Simulation summary

According to DFT-LDA, tetragonal NbTa [P4/nmm, No. 129] (remark: doubtful: it includes the strain energy of another functional's geometry) has an energy relative to the Fd-3m order of -8.011 meV/atom.
According to AM05, tetragonal WTi [P4$_2$/mmc, No. 131] (remark: doubtful: it includes the strain energy of another functional's geometry) has an energy relative to the Fd-3m order of 4.372 meV/atom.
At the RPA@r2SCAN level, tetragonal WNb [P4/mmm, No. 123] shows an energy relative to the Fd-3m order of 18.82 meV/atom.